DFT results

compound, system, functional, remark, result
nitrided Si(001)/SiO₂ stack, "Si dangling bond (backed by three O) (charge 0; spin moment 1 μB; 5.9 Å into the amorphous SiO2 from the interface; nearest its centre are Si at 0.0 Å, O at 1.6 Å and O at 1.6 Å) in a stack", PBEsol on HSE06 geometries, atoms' shifts narrowly missed their lab check; one small model of the interface, "defect-induced initial-state Si 2p CLS of a single atom at 0.0 Å from the centre of the defect 0.32 eV; defect-induced ΔE_B(O 1s) (initial state, averaged over 3 atoms 1.6 Å from the defect center) 0.12 eV; defect-induced initial-state Si 2p CLS of a single atom at 2.9 Å from the centre of the defect 0.03 eV; defect-induced initial-state Si 2p CLS of a single atom at 3.1 Å from the centre of the defect 0.02 eV; defect-induced initial-state Si 2p CLS of a single atom at 3.2 Å from the centre of the defect 0.01 eV; defect-induced initial-state O 1s CLS of a single atom at 3.2 Å from the centre of the defect 0.01 eV"
nitrided SiO₂ layer on the basal faces of 4H-SiC, "interstitial H (charge -1; 0.7 Å into the amorphous SiO2 from the interface at the C face (000-1) of 4H-SiC; nearest its centre are H at 0.0 Å, O at 1.0 Å and C at 1.6 Å) in a stack", PBEsol on HSE06 geometries, "atoms' shifts narrowly missed their lab check; one small model of the interface; the H stays a proton, with its electrons on the stack's own atoms", defect-induced initial-state Si 2p CLS of a single atom at 3.3 Å from the centre of the defect -0.35 eV; defect-induced initial-state O 1s CLS of a single atom at 3.4 Å from the centre of the defect -0.45 eV; defect-induced initial-state O 1s CLS of a single atom at 3.5 Å from the centre of the defect -0.49 eV
La-doped HfO2/SiO2 on Si(001), "Si dangling bond (backed by three Si) (charge +1; 0.9 Å into the Si from the Si/SiO2 interface at the channel's lower face; nearest its centre are Si at 0.0 Å, Si at 2.3 Å and Si at 2.3 Å) in a stack", PBEsol on HSE06 geometries, atoms' shifts narrowly missed their lab check; one small model of the interface, defect-induced initial-state Si 2p CLS of a single atom at 0.0 Å from the centre of the defect 1.44 eV; initial-state Si 2p BE shift due to the defect for the atom with the lower of 2 distinct values 2.3 Å from its center 0.47 eV; defect-induced Si 2p XPS binding energy shift in the initial-state approximation for the one atom of the higher-valued of 2 types located 2.3 Å from the center of the defect 0.72 eV; defect-induced initial-state Si 2p CLS of a single atom at 2.4 Å from the centre of the defect 0.44 eV; defect-induced initial-state Si 2p CLS of a single atom at 3.1 Å from the centre of the defect 0.57 eV; defect-induced initial-state O 1s CLS of a single atom at 3.2 Å from the centre of the defect 0.34 eV